| Compound | Symmetry | System | Method | Remark | Surface energy [J/m2] |
|---|---|---|---|---|---|
| VAu3 | P63/mmc | (0001) surface, 4.6 Å film | r2SCAN meta-GGA | not the ground state | 0.96 |
| Mg3Y2Au4 | P-3m1 | (10-10) surface, 16.4 Å film | HSE06 hybrid DFT | doubtful: it includes the strain energy of another functional's geometry | 0.98 |
| CrBaS2 | P4/nmm, tetragonal | (100) facet, 9.1 Å thick | GGA-PBEsol | - | 0.66 |
| Pd8Ti | I4/mmm, tetragonal | (001) facet, 5.8 Å thick | r2SCAN meta-GGA | - | 1.84 |
| CoRhSrAs2 | I-4m2, tetragonal | (100) facet, 7.8 Å thick | HSE12 | doubtful: it includes the strain energy of another functional's geometry | 0.90 |
| Cu3NiCo | R3m, rhombohedral | (11-20) facet, 7.4 Å thick | GGA-PBEsol | - | 2.30 |
| Zn2GeTe4 | I-42m, tetragonal | (101) facet, 16.0 Å thick | r2SCAN+SOC | doubtful: it includes the strain energy of another functional's geometry | 0.26 |
| ZnAuSrSi2 | I-4m2, tetragonal | (100) facet, 4.3 Å thick | r2SCAN+SOC | doubtful: it includes the strain energy of another functional's geometry | 0.95 |